Ba4SbI4Cl (space group Immm, #71)
functional: PBEsol
remark: doubtful
static k value: 11.1

ZnMnSn (space group P4/nmm)
functional: r2SCAN
remark: not the ground state; without LO-TO splitting
highest phonon wavenumber at q = 0 (without LO–TO splitting): 210 1/cm